{"compound": "W at the symmetric tilt GB in hcp Ru with boundary plane (11-22) and tilt axis [1-100]", "system": "dopant on Ru site, 4.23 dopant atoms/nm²", "method": "LAK + Landauer transport", "remark": "the same calculation in r2SCAN missed its lab check on pure metals' clean boundaries; may not be converged", "segregation-induced change in GB specific resistance [fΩ m²]": 0.148, "ASR (area-specific resistance) [fΩ m²]": 0.541, "1 − T̄ (T̄ = mean electron transmission probability) [%]": 47.7, "Landauer conductance divided by cross-sectional area [×10¹⁵ S/m²]": 0.8814}
{"compound": "H_i at the fcc Cu asymmetric Σ75 (3 -4 0)/(2 -11 10) GB (52.2° misorientation)", "system": "MLFF-screened site, rank 48 out of 151 counting from the most stable, areal solute concentration 1.04 atoms/nm²", "method": "LAK + Landauer transport", "remark": "the same calculation in r2SCAN missed its lab check on pure metals' clean boundaries", "segregation-induced change in GB specific resistance [fΩ m²]": 0.025, "ASR (area-specific resistance) [fΩ m²]": 0.227, "1 − T̄ (T̄ = mean electron transmission probability) [%]": 20.9, "Landauer conductance divided by cross-sectional area [×10¹⁵ S/m²]": 0.9221}
{"compound": "W at the Σ19 (116)[1-10] symmetric tilt grain boundary in bcc Mo", "system": "substituting for Mo, 1.63 solute atoms per nm²", "method": "PBEsol + Landauer transport", "remark": "the same calculation in r2SCAN missed its lab check on pure metals' clean boundaries; the solute hardly binds there; the solute's site lies off the boundary plane; may not be converged", "segregation-induced change in GB specific resistance [fΩ m²]": 0.016, "ASR (area-specific resistance) [fΩ m²]": 0.836, "1 − T̄ (T̄ = mean electron transmission probability) [%]": 51.5, "Landauer conductance divided by cross-sectional area [×10¹⁵ S/m²]": 0.6165}